At the rSCAN level, Cl substituting for S in Hf2Si2SeS in P4mm (1 in 4) shows a calculated energy gap between occupied and unoccupied states of 0.000 eV.
According to DFT-PBEsol, Ge11Si in P3m1 has a calculated energy gap between occupied and unoccupied states of 0.099 eV.